Calculated properties

Formula & Case & Method & Remark & Result \\
\hline
dimerized (100) surface of Si$_{0.5}$Ge$_{0.5}$ with (2×1) periodicity and one hydrogen atom adsorbed on each dimer atom & C atom (in C6H18N3Zr; bonded to 3 H and N; one of 6 alike) of the adsorbed product of the step Si-H* + Zr(NMe2)4 → Si-Zr(NMe2)3* + HNMe2, surface concentration Γ = 0.82 nm⁻² & r²SCAN ΔSCF on r²SCAN+rVV10 geometries & not checked against measurements; one random arrangement of the alloy; the product may have lower forms & ΔE$_B$(C 1s) referenced to the mean of 8 C atoms bonded to 3 H and N in gas-phase TDMAZ 0.00 eV; initial-state part of the C 1s shift (relative to C bonded to 3 H and N in gaseous Zr(NMe2)4, a mean over 8 such atoms) 1.02 eV; ΔE$_{FS}$(C 1s) relative to C bonded to 3 H and N in gaseous Zr(NMe2)4, averaged over 8 such atoms -1.02 eV \\
bare (111)-oriented copper surface & C atom (bonded to 2 H, N and C; one of 2 alike) of intact adsorbed HNEt2, surface concentration Γ = 1.14 nm⁻² & PBEsol ΔSCF on r²SCAN+rVV10 geometries & not checked against measurements; the hole is probably overscreened in this small cell & core-level C 1s binding-energy shift (relative to C bonded to 2 H, N and C in gaseous HNEt2, after adding the adsorbate-free surface's work function) -0.64 eV \\
hydroxylated α-cristobalite SiO$_2$(101) (single silanols, 4.9 OH/nm²) & C atom (bonded to 2 H, O and C; one of 5 alike) of intact adsorbed Ta(OEt)5, surface concentration Γ = 0.61 nm⁻² & HSE06 ΔSCF on r²SCAN+rVV10 geometries & not checked against measurements & core-level C 1s binding-energy shift (relative to C bonded to 2 H, O and C in gaseous Ta(OEt)5) -0.28 eV \\
Ge(100)-p(2×2) (clean, buckled dimers) & C atom (in C6H18N3Sn; bonded to 3 H and N; one of 6 alike) of reacted Sn(NMe2)4 (split into C6H18N3Sn (on Ge) and C2H6N (on Ge)), surface concentration Γ = 0.78 nm⁻² & PBEsol ΔSCF on r²SCAN+rVV10 geometries & not checked against measurements; other products may be lower & ΔBE(C 1s) relative to C bound to 3 H and N in TDMASn vapor -0.64 eV \\
fluorinated (-111) surface of monoclinic HfO$_2$ with 18.3 F atoms per nm² & C atom (bonded to 3 H and C; C-C 1.51 Å; one of 3 alike) of intact adsorbed Si(OEt)4, surface concentration Γ = 0.76 nm⁻² & PBEsol ΔSCF on r²SCAN+rVV10 geometries & not checked against measurements; the surface is metastable, as it has a lower form; a bond of the surface opens & ΔE$_B$(C 1s) versus C bonded to 3 H and C in Si(OEt)4 vapour 1.44 eV \\
H-covered Ru(0001) (θ = 1 ML, fcc sites) & C atom (bonded to 3 H and N; one of 6 alike) of intact adsorbed Al(NMe2)3, surface concentration Γ = 0.99 nm⁻² & RPBE ΔSCF on r²SCAN+rVV10 geometries & not checked against measurements; a bond of the surface opens & core-level C 1s binding-energy shift (relative to C bonded to 3 H and N in gaseous Al(NMe2)3, after adding the adsorbate-free surface's work function) -1.18 eV \\
bare CoSi2(111), ending in a Si-Co-Si trilayer & C atom (bonded to H and 2 C, and to Si and Co of the surface) of intact adsorbed NiCp2, coverage 0.91 per nm² & PBEsol ΔSCF on r²SCAN+rVV10 geometries & not checked against measurements; partly dissociated, with a bond stretched by over 18% & XPS chemical shift of C 1s vs. C bonded to 4 H in CH$_4$(g) (adsorbate-free surface work function added) -1.09 eV \\
bare (111)-oriented aluminum surface & C atom (in C11H10Co2O5; bonded to O and Co; one of 5 alike) of the adsorbed product of the step CCTBA → CO* + C11H10Co2O5* (CCTBA dissociates at its Co-C bond), surface concentration Γ = 0.91 nm⁻² & r²SCAN ΔSCF on r²SCAN+rVV10 geometries & not checked against measurements; the product may have lower forms & core-level C 1s binding-energy shift (relative to C bonded to O and Co in gaseous CCTBA, a mean over 6 such atoms, after adding the adsorbate-free surface's work function) -2.57 eV; initial-state part of the C 1s shift (relative to C bonded to O and Co in gaseous CCTBA, a mean over 6 such atoms, after adding the adsorbate-free surface's work function) -0.02 eV; final-state (screening) part of the C 1s shift (relative to C bonded to O and Co in gaseous CCTBA, a mean over 6 such atoms, after adding the adsorbate-free surface's work function) -2.55 eV \\
hydroxylated m-ZrO$_2$(-111) at a bridging OH coverage of 4.5 nm⁻² & C atom (in C7H11NZr; bonded to H, 2 C and Zr; one of 5 alike) of the adsorbed product of the step O-H* + O-Zr(C5H5)(NMe2)2* → (O)2Zr(C5H5)(NMe2)* + HNMe2 (earlier: ZrCp(NMe2)3 binds at O-H and loses NMe2 as HNMe2), surface concentration Γ = 0.75 nm⁻² & HSE06 ΔSCF on r²SCAN+rVV10 geometries & not checked against measurements; the product may have lower forms & C 1s BE shift referenced to C bonded to H, 2 C and Zr in gas-phase ZrCp(NMe2)3 -0.83 eV \\
clean (10-10)-oriented GaN surface & C atom (in C3H7O; bonded to 3 H and C; C-C 1.53 Å) of reacted iPrOH (split into C3H7O (on Ga) and H (on N)), surface concentration Γ = 1.01 nm⁻² & HSE06 ΔSCF on r²SCAN+rVV10 geometries & not checked against measurements; other products may be lower & C 1s CLS referenced to C bonded to 3 H and C in the free iPrOH molecule, mean of 2 such atoms -1.34 eV \\
bare RuAl(110) & C atom (in C14H17Ru; bonded to H and 2 C, and to Ru of the surface) of reacted Ru(EtCp)2 (split into C14H17Ru (on Al and Ru) and H (on Ru)), coverage 1.00 per nm² & r²SCAN ΔSCF on r²SCAN+rVV10 geometries & not checked against measurements; other products may be lower & core-level C 1s binding-energy shift (relative to C bonded to H, 2 C and Ru in gaseous Ru(EtCp)2, the higher in binding energy of 2 such, after adding the adsorbate-free surface's work function) -1.34 eV; initial-state part of the C 1s shift (relative to C bonded to H, 2 C and Ru in gaseous Ru(EtCp)2, the higher in binding energy of 2 such, after adding the adsorbate-free surface's work function) 1.17 eV; final-state (screening) part of the C 1s shift (relative to C bonded to H, 2 C and Ru in gaseous Ru(EtCp)2, the higher in binding energy of 2 such, after adding the adsorbate-free surface's work function) -2.51 eV \\
bare (111)-oriented iridium surface & C atom (in CO; bonded to O, and to Ir of the surface; one of 2 alike) of reacted dicobalt hexacarbonyl tert-butylacetylene (split into C10H9Co2O4 (on Ir), 2 × CO (on Ir) and H (on Ir)), surface concentration Γ = 0.63 nm⁻² & r²SCAN ΔSCF on r²SCAN+rVV10 geometries & not checked against measurements; other products may be lower & core-level C 1s binding-energy shift (relative to C bonded to O and Co in gaseous CCTBA, a mean over 6 such atoms, after adding the adsorbate-free surface's work function) -1.40 eV; initial-state part of the C 1s shift (relative to C bonded to O and Co in gaseous CCTBA, a mean over 6 such atoms, after adding the adsorbate-free surface's work function) 1.04 eV; final-state (screening) part of the C 1s shift (relative to C bonded to O and Co in gaseous CCTBA, a mean over 6 such atoms, after adding the adsorbate-free surface's work function) -2.44 eV \\